compound & space group & case & theory & offset ΔQ of the potential energy curve minima for charge states 0 and -1 [amu^½ Å] & maximum atomic displacement between charge states 0 and -1 [angstrom] \\
\hline
polar orthorhombic HfO$_2$ & Pca2$_1$ & titanium substitutional on hafnium, N↑ − N↓ equivalent to 0 μB at q = 0 and 1 μB at q = -1 & DFT-r2SCAN & 1.71 & 0.15 \\